At the HSE06 on r2SCAN geometries level, a Zn atom (neighbours O at 1.93, 1.93, 1.94 and 2.05 Å; H at 1.69 Å; nearest metal Zn at 2.74 Å; 1.69 Å from the defect) at interstitial H (charge 0; as H on metal; nearest metals Zn at 1.7 Å, In at 2.1 Å, Zn at 2.6 Å, In at 2.8 Å and In at 3.0 Å) in a-InGaZnO (In:Ga:Zn = 2:1:1) (remark: a learned potential made the glass; the structure isn't a minimum in HSE06; the isotropic part lacks core polarization; this form is never the stable one in HSE06) shows a ⁶⁷Zn Fermi contact coupling constant of -48.4 MHz, a zinc-67 principal hyperfine parameter A of smallest magnitude of -30.2 MHz, an intermediate-magnitude ⁶⁷Zn A-tensor principal component of -45.9 MHz and a largest-magnitude ⁶⁷Zn A-tensor principal component of -69.1 MHz.